Calculated properties

an optimally tuned hybrid (PBE-based, with a spin-orbit correction) run on MgSeO4 (magnesium selenate) [Cmcm] finished: calculated excess of the least direct gap over the band gap, by the optimally tuned hybrid = 0.09 eV
an optimally tuned hybrid (PBE-based) run on sodalite-type tetracalcium trialuminate finished: calculated excess of the least direct gap over the band gap, by the optimally tuned hybrid = 0.02 eV, tuned share of exact exchange at short range = 30.7 %, spread of the Wannier function that it's tuned on = 1.14 Å²